Computed values

We ran SCAN on TiNiSi2 [Pmn21] (remark: doubtful: it includes the strain energy of another functional's geometry) and found that its formation energy is -0.5 eV/atom.

We ran r2SCAN+D3(BJ) on SNF3 [Pnma] and found that its volume is 14 Å³/atom.

We ran PBEsol on CrFe5Al4 [P4/mmm] (+1.5% [001] uniaxial strain) and found that its mean transverse strain is -0.476 %.

We ran HSE06 on HHgOF [Pmn21] and found that its formation energy is -1.0 eV/atom.

When Li2MgTiS4 [I-4] is calculated with PBEsol, the mean electron effective mass is 2.40 m_e.

When Pb4MgSe4Te [R3m] is calculated with PET-OMAD-S (machine-learned potential), the shear modulus (Hill average) is 22.56 GPa, the Young's modulus (Hill average) is 58.37 GPa, the Poisson's ratio (Hill average) is 0.293, the longitudinal speed of sound in a polycrystal is 3.157 km/s, the transverse speed of sound in a polycrystal is 1.707 km/s and the elastic Debye temperature is 187.2 K.

We ran r2SCAN on LiAg2BiCl6 [R3] and found that its lattice constant a is 6.822 Å, its lattice constant c is 18.11 Å, its density is 4.399 g/cm³ and its mean distance to the nearest neighbour is 2.610 Å.

When Mo6Al7 [R-3m] (-2% [0001] uniaxial strain) is calculated with HSE06, the density of states within about 0.4 eV of the Fermi level is 0.423 states/eV per atom.

When Cs4MgCdSi2 [C2/m] is calculated with PBEsol, the volume is 39 Å³/atom.

When Hf3Cu4SiGe [P-6] is calculated with r2SCAN-L (remark: doubtful: it includes the strain energy of another functional's geometry), the formation energy is -0.4 eV/atom.

We ran r2SCAN on InAl4P4As [R3m] and found that its formation energy is -0.6 eV/atom.

When HfO2 [Pbcn] (+1.5% uniaxial strain along [001]) is calculated with r2SCAN (remark: doubtful: two programs disagree under PBEsol), the hole mass (harmonic mean over directions) is 1.690 m_e.

When AgCd2GaSe4 [Cm] (+1% biaxial strain in the (010) plane) is calculated with r2SCAN, the volume is 27 Å³/atom.

We ran MS0 on Ti4C2SnPb [P2/m] and found that its formation energy is -0.7 eV/atom.

We ran HSE06 on hcp Cu [P63/mmc] ((0001)-plane biaxial strain: +3%) and found that its computed band gap is 0.0 eV. Experimentally, unstrained Cu (phase not stated) has a band gap of 0 eV (a metal, no gap).

When Sc2Cu2S5 [P42/m] is calculated with HSEsol, the computed band gap is 0.0 eV.

We ran rMS-RPBEl on TaMoPt8 [Cmmm] (remark: doubtful: the average over energy may be far from the value at the Fermi level itself, and can even change the other way) and found that its density of states within about 0.2 eV of the Fermi level is 1.069 states/eV per atom.

We ran r2SCAN+rVV10 on Ta4CoFe3 [P4/mmm] and found that its net magnetic moment is 0.6 μB/atom.

We ran HSE06 on Ca2IrNi3P4 [P-4m2] (external pressure of 16 GPa) and found that its density of states within about 0.2 eV of the Fermi level is 0.295 states/eV per atom.

When Pt4S [P-421c] is calculated with PET-OMat-S (machine-learned potential), the volume is 16 Å³/atom.

We ran PET-OMat-S (machine-learned potential) on Rh2Ni3 [Immm] and found that its shear modulus (Hill average) is 92.97 GPa, its Young's modulus (Hill average) is 240.9 GPa, its Poisson's ratio (Hill average) is 0.296, its longitudinal speed of sound in a polycrystal is 5.554 km/s, its transverse speed of sound in a polycrystal is 2.992 km/s and its elastic Debye temperature is 431.8 K.

When HgZnSSe [P63mc] is calculated with BEEF-vdW (remark: without LO-TO splitting), the highest zone-center phonon frequency is 303 cm-1.

When LaNiO2 [P4/mmm] (external pressure of 15 GPa) is calculated with vdW-DF-cx, the density of states within about 0.2 eV of the Fermi level is 0.310 states/eV per atom, the mean Fermi velocity is 4.897 10⁵ m/s and the largest spin moment on one atom is 0.001 μB.

When Fe4IrAl5 [P4/mmm] (ε_biax = +1.6% in the (001) plane, all other strains zero) is calculated with MGGAC, the net magnetic moment is 0.8 μB/atom.